the fragmentation of an isolated Cr(CO)₅(PH₃) molecule into Cr(CO)₅⁻ and PH₃ upon electron attachment was studied in PBE0-D3(BJ)//ωB97X-D3(BJ) (remark: not checked against measurements; the double hybrid and the other functionals disagree), where its thermochemical onset at 0 K equals -0.63 eV.

the gas-phase dissociative ionization e⁻ + Ti(OMe)4(OMe2) → Ti(OMe)3(OMe2)⁺ + OCH3 + 2 e⁻ was studied in B2GP-PLYP-D3(BJ)//ωB97X-D3(BJ) (remark: not checked against measurements), where its thermochemical onset at 0 K equals 8.75 eV.

the gas-phase ion-pair formation e⁻ + Ti(C5Me5)H3 → Ti(C5Me5)H2⁺ + H⁻ + e⁻ was studied in PBE0-D3(BJ)//ωB97X-D3(BJ) (remark: not checked against measurements), where its thermochemical onset at 0 K equals 8.14 eV.

the gas-phase dissociative electron attachment e⁻ + Pt(C2Me2)(CO)2 → Pt(C2Me2)(CO)⁻ + CO (C2Me2: 2-butyne) was studied in ωB97M-V//ωB97X-D3(BJ) (remark: not checked against measurements), where its thermochemical onset at 0 K equals 0.63 eV.

the gas-phase dissociative ionization e⁻ + InBr3(NHMe2) → InBr3⁺ + HNMe2 + 2 e⁻ was studied in CCSD(T)//ωB97X-D3(BJ) (remark: not checked against measurements), where its thermochemical onset at 0 K equals 11.76 eV.

Within B2GP-PLYP-D3(BJ)//ωB97X-D3(BJ), electron-impact ion-pair formation from gas-phase PCl₂(NiPr₂) giving PCl(NiPr₂)⁺ and Cl⁻ (remark: not checked against measurements) is found to have a thermochemical onset at 0 K of 6.22 eV.

Within r²SCAN-D4//ωB97X-D3(BJ), the gas-phase ion-pair formation e⁻ + GeCl2(NMe2) → GeCl2⁻ + NMe2⁺ (rearranged) + e⁻ (remark: not checked against measurements) is found to have a thermochemical onset at 0 K of 5.73 eV.

the gas-phase electron-impact dissociative ionization e + Ru(CO)₃(OH₂) → Ru(CO)₂(OH₂)⁺ + CO + 2e was studied in CCSD(T)//ωB97X-D3(BJ) (remark: not checked against measurements; a large triples correction), where its thermochemical onset at 0 K equals 8.48 eV.

Within ωB97M-V//ωB97X-D3(BJ), the gas-phase dissociative ionization e⁻ + Ti(SiMe3)(OMe)3 → Ti(SiMe3)(OMe)2⁺ (rearranged) + OCH3 + 2 e⁻ (remark: not checked against measurements) is found to have a thermochemical onset at 0 K of 10.30 eV.

the gas-phase dissociative electron attachment e⁻ + SeMe(NHtBu) → Se(NHtBu) + CH3⁻ was studied in ωB97M-V//ωB97X-D3(BJ) (remark: not checked against measurements), where its thermochemical onset at 0 K equals 2.21 eV.

Within B2GP-PLYP-D3(BJ)//ωB97X-D3(BJ), the gas-phase ion-pair formation e⁻ + InCl2(hmds) → InCl(hmds)⁺ + Cl⁻ + e⁻ (hmds: bis(trimethylsilyl)amido) (remark: not checked against measurements) is found to have a thermochemical onset at 0 K of 6.94 eV.

Within CCSD(T)//ωB97X-D3(BJ), the gas-phase dissociative electron attachment e⁻ + Si(CH2SiMe3)F3 → Si(CH2SiMe3)F2 + F⁻ (remark: not checked against measurements) is found to have a thermochemical onset at 0 K of 3.75 eV.

the gas-phase ion-pair formation e⁻ + Zn(dmp)2 → Zn(dmp)⁻ (rearranged) + dmp⁺ (rearranged) + e⁻ (dmp: 3-dimethylaminopropyl) was studied in B2GP-PLYP-D3(BJ)//ωB97X-D3(BJ) (remark: not checked against measurements), where its thermochemical onset at 0 K equals 7.77 eV.

Within PBE0-D3(BJ)//ωB97X-D3(BJ), the gas-phase ion-pair formation e⁻ + Sb(OH)(OiPr)2 → Sb(OH)(OiPr)⁻ + OiPr⁺ (rearranged) + e⁻ (remark: not checked against measurements) is found to have a thermochemical onset at 0 K of 7.75 eV.

the gas-phase dissociative electron attachment e⁻ + Y(NH2)(OiPr)2 → Y(NH2)(OiPr) + OiPr⁻ was studied in r²SCAN-D4//ωB97X-D3(BJ) (remark: not checked against measurements), where its thermochemical onset at 0 K equals 3.00 eV.

the gas-phase dissociative electron attachment e⁻ + Zr(GeH3)Cl3 → ZrCl3 + GeH3⁻ was studied in CCSD(T)//ωB97X-D3(BJ) (remark: not checked against measurements), where its thermochemical onset at 0 K equals 0.76 eV.